Compound, Symmetry, System, Method, Result
Cu (copper), No. 225, "step running along the [11̄2] direction on the (110) facet, unreconstructed monolayer-high step modeled by a (11 9 1̄) vicinal slab with 10.3 Å terraces, site-averaged over Cu having 7 neighbors within a radius of 3.03 Å", GGA-PBEsol, outward relaxation perpendicular to the vicinal surface relative to the bulk-terminated position -0.09 Å; average relative bond-length change Δd/d_bulk -1.8 %; occupied d-band center relative to the Fermi level -2.38 eV
NiAl (nickel monoaluminide), No. 221, "(111) slab, outermost Al atom on the Al-terminated side of a relaxed Ni/Al-terminated slab, 16.5 Å thick, 1×1 surface cell, interlayer spacing 0.83 Å at the cut", r²SCAN, z − z_bulk (z along the outward surface normal) -0.05 Å; in-plane shift Δr∥ from the bulk lattice site 0.00 Å; Bader charge 1.25 e; nearest Al–Ni separation 2.427 Å
RuAl (ruthenium aluminide), No. 221, "step running along the [001] direction on the (110) facet, stepped (320) surface, terraces 10.5 Å across, non-reconstructed one-layer step, edge termination of second-lowest PBEsol formation energy with chemical potentials halfway between their limits, most undercoordinated atom Ru (8 neighbors), depleted in Al by 0.5 atoms per repeat length relative to bulk and terraces, values for the Ru with 10 neighbors inside a 3.09 Å radius", GGA-PBEsol, outward relaxation perpendicular to the vicinal surface relative to the bulk-terminated position -0.02 Å; average relative bond-length change Δd/d_bulk 0.2 %; occupied d-band center relative to the Fermi level -1.79 eV
Mo (molybdenum), No. 229, "step running along the [1̄11] direction on the (211) facet, unreconstructed monatomic step, vicinal (312) surface, terrace width 6.6 Å, Mo atom with coordination number 10 (cutoff 3.25 Å)", GGA-PBEsol, outward relaxation perpendicular to the vicinal surface relative to the bulk-terminated position -0.09 Å; average relative bond-length change Δd/d_bulk -1.7 %; occupied d-band center relative to the Fermi level -2.38 eV
CoSi2, -, "open step along [11-2] on the (111) surface, fluorite structure, unreconstructed, terrace ending in a whole Si-Co-Si layer, one layer high, from the vicinal (153) surface with terraces 5.6 Å wide, lowest-energy edge termination in PBEsol at midway chemical potentials, whose least coordinated atom is Si with 5 neighbours, with 1 more Si atom per period than the crystal and its terraces would have, for the Si atom with 5 neighbours within 2.76 Å", GGA-PBEsol, outward relaxation perpendicular to the vicinal surface relative to the bulk-terminated position -0.22 Å; average relative bond-length change Δd/d_bulk -4.0 %
WSi₂ (tungsten disilicide), -, "step running along the [001] direction on the (110) facet, C11b structure, unreconstructed, one layer high, from the vicinal (530) surface with terraces 9.1 Å wide, mean over the W atoms with 8 neighbours within 3.13 Å", GGA-PBEsol, outward relaxation perpendicular to the vicinal surface relative to the bulk-terminated position -0.11 Å; average relative bond-length change Δd/d_bulk -1.2 %; occupied d-band center relative to the Fermi level -2.38 eV
NiSi₂ (nickel disilicide), -, "B step edge (close-packed, triangular microfacet) on the (111) face, fluorite structure, unreconstructed, terrace ending in a whole Si-Ni-Si layer, one layer high, from the vicinal (221) surface with terraces 11.0 Å wide, third lowest-energy edge termination in PBEsol at midway chemical potentials, whose least coordinated atom is Si with 4 neighbours, with 1 more Si atom per period than the crystal and its terraces would have, mean over the Si atoms with 7 neighbours within 2.80 Å", GGA-PBEsol, outward relaxation perpendicular to the vicinal surface relative to the bulk-terminated position 0.01 Å; average relative bond-length change Δd/d_bulk -0.8 %